| formula | symmetry | system | observed | functional | E_form [eV/atom] |
|---|---|---|---|---|---|
| Ga2TaO3 | P2 | - | - | r2SCAN | -2.04 |
| Ag3Sn6As | P2/m | - | - | r2SCAN | 0.04 |
| Cu2GaGe | #225 | - | - | r2SCAN | 0.23 |
| GaZrO4 | #2 | - | - | r2SCAN | -2.65 |
| Sr2AlSbO5 | #14 | - | - | r2SCAN | -2.71 |
| BiSnGeO5 | #1 | - | - | r2SCAN+rVV10 | -1.67 |
| Ni2AlZr2N5 | #7 | - | - | r2SCAN | -1.04 |
| YBiS3 | Pnma | - | - | r2SCAN | -1.40 |
| Ca5Bi3 | #193 | - | - | r2SCAN+rVV10 | -1.04 |
| Mn2Pd3S6 | Im-3m | - | - | r2SCAN | -0.62 |
| LaFeGa2Al4 | #123 | - | - | PBEsol | -0.41 |
| SrBiNbO5 | P21/c | - | - | r2SCAN | -2.59 |
| K2NiC25N(PF6)F4 | #1 | - | - | r2SCAN+rVV10 | -0.92 |
| wurtzite ZnO | P63mc | no spin | ZnO (zincite, P63mc): formation enthalpy -1.805 eV/atom (298 K) | r2SCAN+rVV10 | -1.67 |
| TaMnSi2 | #11 | nonmagnetic calculation | - | r2SCAN | -0.14 |
| YRhWO6 | P-1 | - | - | r2SCAN | -2.31 |